{"compound": "TiN(111), with a full layer of F in the places of the next N", "system": "surface Ti atom (bonded to 3 N and 3 F; 1.3 Å below the surface's top heavy atom; one of 12 alike)", "method": "RPBE ΔSCF on r2SCAN+rVV10 geometries", "remark": "its lab check passed, but had no case like this; an idealized termination", "core-level Ti 2p3/2 binding-energy shift (relative to the substrate's own line) [eV]": -0.18}
{"compound": "pristine C54 TiSi₂(001)", "system": "surface Ti atom (bonded to 8 Si, and to S of the adsorbate; level with the adsorbate-free surface's top heavy atom) beside intact adsorbed MeSH, θ = 0.64 nm⁻²", "method": "PBEsol ΔSCF on r2SCAN+rVV10 geometries", "remark": "its lab check passed, but had no case like this; the thin slab distorts; the surface is metastable, as it has a lower form", "core-level Ti 2p3/2 binding-energy shift (relative to the substrate's own line) [eV]": 0.47}